First-principles data

[PET-MAD-S 1.6 (machine-learned potential)] Au7CuIn2Sb2 (space group Fmmm), Zn substituting for Au (6-fold site), 1 in 14: energy of substitution = 0.4 eV